compound  case  method  remark  a-axis soft-mode frequency [1/cm]  soft-mode frequency (E ∥ b) [1/cm]  soft-mode wavenumber along c [1/cm]  relative weight of the soft mode in the phonon part of the permittivity (E ∥ a)  fractional soft-mode contribution to ε_ion along b  soft-mode fraction of the ionic dielectric tensor component ε_ion,cc
rocksalt MgO with 8 Mg replaced by Sr in a supercell of 16 formula units  stress-free P1 structure, one SQS configuration, axes of the pseudocubic cell with a ≤ b ≤ c  LDA  the same calculation in r2SCAN+rVV10 missed its lab check  201  184  101  0.10  0.08  0.08
Ba-substituted perovskite SrTiO3 (4 Ba on Sr sites per 8 formula units)  one quasi-random cell, (111) film at +2% biaxial strain, space group Cc, pseudocubic axes a ≤ b ≤ c  LDA  the same calculation in r2SCAN+rVV10 missed its lab check; for one orientation of the dopants; the cell is polar, so this may be a frozen ferroelectric's response; r2SCAN+rVV10 missed a lab check of how strain shifts anatase's soft mode; omits the quantum motion that keeps real SrTiO3 non-polar  84  84  145  0.15  0.15  0.16
perovskite SrTiO3:La,Sc (2 La_Sr + 2 Sc_Ti per 8 f.u.)  Cc structure, single quasi-random supercell, no applied stress, pseudo-cubic axes a, b, c from shortest to longest  LDA  the same calculation in r2SCAN+rVV10 missed its lab check; the cell is polar, so this may be a frozen ferroelectric's response; its symmetry isn't settled; omits the quantum motion that keeps real SrTiO3 non-polar  141  141  58  0.18  0.18  0.12
rutile TiO2 with 1 Al for Ti and 1 interstitial H in 8 formula units  lowest arrangement found, (110) film clamped to the lattice of RuO2, space group P1, the ideal rutile cell's axes a ≤ b  LDA  the same calculation in r2SCAN+rVV10 missed its lab check; the cell is polar, so this may be a frozen ferroelectric's response; r2SCAN+rVV10 missed a lab check of how strain shifts anatase's soft mode; undoped rutile TiO2 comes out much too soft  58  58  58  0.12  0.15  0.20
rutile TiO2 with 2 Y for Ti and 1 O vacancy in 8 formula units  lowest arrangement found, (110) film clamped to the lattice of RuO2, space group Cm, the ideal rutile cell's axes a ≤ b  r2SCAN+rVV10  this method missed its lab check; the rutile cell is partly reconstructed; for one orientation of the dopants; the cell is polar, so this may be a frozen ferroelectric's response; r2SCAN+rVV10 missed a lab check of how strain shifts anatase's soft mode; undoped rutile TiO2 comes out much too soft  146  134  71  0.18  0.20  0.25
TiO2:In,W (rutile, 2 In_Ti + 1 W_Ti in 8 f.u.)  lowest-energy configuration found, zero stress, space group Imm2, ideal rutile axes a ≤ b  LDA  the same calculation in r2SCAN+rVV10 missed its lab check; the cell is polar, so this may be a frozen ferroelectric's response; undoped rutile TiO2 comes out much too soft  66  66  69  0.59  0.59  0.29
anatase TiO2 with 1 Sc for Ti and 1 P for Ti in 8 formula units  lowest arrangement found, stress-free, space group Cm, the ideal anatase cell's axes a ≤ b  PBEsol  the same calculation in r2SCAN+rVV10 missed its lab check; the cell is polar, so this may be a frozen ferroelectric's response  243  290  224  0.26  0.29  0.16
rutile TiO2 with 4 Si for Ti in 8 formula units  one quasi-random cell, stress-free, space group Cm, the ideal rutile cell's axes a ≤ b  LDA  the same calculation in r2SCAN+rVV10 missed its lab check; the cell is polar, so this may be a frozen ferroelectric's response; undoped rutile TiO2 comes out much too soft  207  207  282  0.18  0.18  0.14
perovskite SrTiO3:Y,F (1 Y_Ti + 1 F_O per 8 f.u.)  most favorable arrangement found, cell and ions relaxed, space group P1, referred to pseudo-cubic axes a ≤ b ≤ c  LDA  the same calculation in r2SCAN+rVV10 missed its lab check; the cell is polar, so this may be a frozen ferroelectric's response; omits the quantum motion that keeps real SrTiO3 non-polar  201  212  142  0.30  0.27  0.13
perovskite SrTiO3:La,Al (6 La_Sr + 6 Al_Ti per 8 f.u.)  one quasi-random cell, stress-free, space group Ama2, pseudocubic axes a ≤ b ≤ c  LDA  the same calculation in r2SCAN+rVV10 missed its lab check; omits the quantum motion that keeps real SrTiO3 non-polar  168  169  169  0.50  0.26  0.26
perovskite BaTiO3 with 5 Ca for Ba in 8 formula units  one quasi-random cell, stress-free, space group Pmm2, pseudocubic axes a ≤ b ≤ c  LDA  the same calculation in r2SCAN+rVV10 missed its lab check; the perovskite cell's tilts and polarity may come from its cation order; the cell is polar, so this may be a frozen ferroelectric's response  69  68  174  0.56  0.45  0.22
rutile TiO2 with 2 Al for Ti and 1 O vacancy in 8 formula units  lowest arrangement found, (001) film at +1% biaxial strain, space group Cm, the ideal rutile cell's axes a ≤ b  r2SCAN+rVV10  this method missed its lab check; r2SCAN+rVV10 missed a lab check of how strain shifts anatase's soft mode; undoped rutile TiO2 comes out much too soft  261  261  134  0.15  0.15  0.35
TiO2 (rutile)  (111) thin film, -2% in-plane biaxial strain, C2/m structure, parent rutile axes a ≤ b  r2SCAN+rVV10  this method missed its lab check; functionals disagree on whether it's polar; r2SCAN+rVV10 missed a lab check of how strain shifts anatase's soft mode; undoped rutile TiO2 comes out much too soft  61  61  61  0.59  0.59  0.58
rutile TiO2 with 1 Al for Ti and 1 Ta for Ti in 8 formula units  lowest arrangement found, (001) film at 0% biaxial strain, space group Cm, the ideal rutile cell's axes a ≤ b  PBEsol  the same calculation in r2SCAN+rVV10 missed its lab check; the cell is polar, so this may be a frozen ferroelectric's response; r2SCAN+rVV10 missed a lab check of how strain shifts anatase's soft mode; undoped rutile TiO2 comes out much too soft  80  80  111  0.13  0.13  0.17
periodic (100) heterostructure of rutile-structured TiO2 and SiO2  layer thicknesses of 1 and 3 cation planes, stress-free P2/m structure, axes labeled as in ideal rutile  r2SCAN+rVV10  this method missed its lab check; undoped rutile TiO2 comes out much too soft  309  309  125  0.17  0.41  0.78
La/Cl co-substituted anatase TiO2 with 1 La on the Ti sublattice and 1 Cl on the O sublattice per 8 f.u.  most stable of the configurations considered, cell and ions relaxed without stress, Cm (No. 8), a ≤ b along the ideal anatase axes  PBEsol  the same calculation in r2SCAN+rVV10 missed its lab check; the anatase cell is partly reconstructed; its symmetry isn't settled  287  237  268  0.35  0.11  0.12
anatase-structured TiO2–HfO2 ordered as a (100) superlattice  1 and 1 cation planes in turn, stress-free, space group P21/m, the ideal anatase cell's axes  r2SCAN+rVV10  this method missed its lab check  155  47  300  0.12  0.26  0.11
perovskite CaTiO3:La,Al (3 La_Ca + 3 Al_Ti per 8 f.u.)  stress-free P1 structure, one SQS configuration, axes of the pseudocubic cell with a ≤ b ≤ c  r2SCAN+rVV10  this method missed its lab check; the perovskite cell's tilts and polarity may come from its cation order; the cell is polar, so this may be a frozen ferroelectric's response  122  161  148  0.16  0.22  0.08
rocksalt MgO with 4 Mg replaced by Ba in a supercell of 16 formula units  stress-free P1 structure, one SQS configuration, axes of the pseudocubic cell with a ≤ b ≤ c  PBEsol  the same calculation in r2SCAN+rVV10 missed its lab check; the rock-salt cell is probably only metastable; the rock-salt cell is partly reconstructed  63  129  63  0.24  0.15  0.19
rutile TiO2 with 2 Al for Ti and 1 O vacancy in 8 formula units  lowest arrangement found, (101) film strained 50% of the way to the lattice of MoO2, space group P1, the ideal rutile cell's axes  LDA  the same calculation in r2SCAN+rVV10 missed its lab check; r2SCAN+rVV10 missed a lab check of how strain shifts anatase's soft mode; undoped rutile TiO2 comes out much too soft  278  248  132  0.22  0.13  0.51
rutile TiO2 with 1 Al for Ti and 1 Ta for Ti in 8 formula units  lowest arrangement found, (101) film clamped to the lattice of SnO2, space group P1, the ideal rutile cell's axes  r2SCAN+rVV10  this method missed its lab check; for one orientation of the dopants; the cell is polar, so this may be a frozen ferroelectric's response; r2SCAN+rVV10 missed a lab check of how strain shifts anatase's soft mode; undoped rutile TiO2 comes out much too soft  35  35  116  0.61  0.30  0.11
periodic (101) heterostructure of rutile-structured TiO2 and SiO2  layer thicknesses of 2 and 1 cation planes, stress-free P21/c structure, axes labeled as in ideal rutile  PBEsol  the same calculation in r2SCAN+rVV10 missed its lab check; undoped rutile TiO2 comes out much too soft  180  203  222  0.21  0.65  0.45
perovskite (SrTiO3)_8 cell with 1 O missing and Zn occupying 1 of the Ti positions  most favorable arrangement found, cell and ions relaxed, space group P1, referred to pseudo-cubic axes a ≤ b ≤ c  r2SCAN+rVV10  this method missed its lab check; the cell is polar, so this may be a frozen ferroelectric's response; its symmetry isn't settled; omits the quantum motion that keeps real SrTiO3 non-polar  93  73  18  0.61  0.30  0.38
rocksalt MgO with 2 Mg replaced by Be in a supercell of 16 formula units  one quasi-random cell, (111) film at 0% biaxial strain, space group Cm, pseudocubic axes a ≤ b ≤ c  r2SCAN+rVV10  this method missed its lab check; r2SCAN+rVV10 missed a lab check of how strain shifts anatase's soft mode  459  459  409  0.13  0.12  0.37
SrZrO3 perovskite  (001) thin film at a biaxial misfit strain of +3%, Pnma symmetry, a ≤ b in pseudocubic notation  LDA  the same calculation in r2SCAN+rVV10 missed its lab check; r2SCAN+rVV10 missed a lab check of how strain shifts anatase's soft mode  106  106  120  0.46  0.46  0.38
rutile TiO2 with 1 Hf for Ti in 8 formula units  (110) film at 0% biaxial strain, space group C2/m, the ideal rutile cell's axes a ≤ b  r2SCAN+rVV10  this method missed its lab check; for one orientation of the dopants; r2SCAN+rVV10 missed a lab check of how strain shifts anatase's soft mode; undoped rutile TiO2 comes out much too soft  52  52  77  0.28  0.28  0.56
perovskite SrTiO3:La,Al (1 La_Sr + 1 Al_Ti per 4 f.u.)  lowest arrangement found, (111) film at -2% biaxial strain, space group P1, pseudocubic axes a ≤ b ≤ c  PBEsol  the same calculation in r2SCAN+rVV10 missed its lab check; for one orientation of the dopants; the cell is polar, so this may be a frozen ferroelectric's response; r2SCAN+rVV10 missed a lab check of how strain shifts anatase's soft mode; omits the quantum motion that keeps real SrTiO3 non-polar  161  107  182  0.13  0.31  0.43
Hf-substituted perovskite SrTiO3 (6 Hf on Ti sites per 8 formula units)  stress-free P21 structure, one SQS configuration, axes of the pseudocubic cell with a ≤ b ≤ c  LDA  the same calculation in r2SCAN+rVV10 missed its lab check; the cell is polar, so this may be a frozen ferroelectric's response; omits the quantum motion that keeps real SrTiO3 non-polar  107  191  165  0.11  0.29  0.24
LaLuO3 perovskite  (001) layer biaxially strained by -3%, P21/m space group, pseudocubic a axis no longer than b  r2SCAN+rVV10  this method missed its lab check; r2SCAN+rVV10 missed a lab check of how strain shifts anatase's soft mode  141  74  72  0.17  0.25  0.23
rutile TiO2 with 2 Sc for Ti and 1 W for Ti in 8 formula units  lowest arrangement found, stress-free, space group Imm2, the ideal rutile cell's axes a ≤ b  PBEsol  the same calculation in r2SCAN+rVV10 missed its lab check; the cell is polar, so this may be a frozen ferroelectric's response; undoped rutile TiO2 comes out much too soft  122  122  92  0.26  0.26  0.68
perovskite-phase BaTiO3 with 2 yttrium substituted for barium and 1 barium vacancy for every 8 formula units  stress-free P4mm structure, most stable ordering found, pseudocubic frame with a ≤ b ≤ c  PBEsol  the same calculation in r2SCAN+rVV10 missed its lab check; functionals give different forms of the perovskite cell; the cell is polar, so this may be a frozen ferroelectric's response  189  189  169  0.20  0.20  0.18
TiO2 (rutile)  (100) film strained 25% of the way to the lattice of MoO2, space group C2, the ideal rutile cell's axes  PBEsol  the same calculation in r2SCAN+rVV10 missed its lab check; its symmetry isn't settled; r2SCAN+rVV10 missed a lab check of how strain shifts anatase's soft mode; undoped rutile TiO2 comes out much too soft  118  108  104  0.93  0.80  1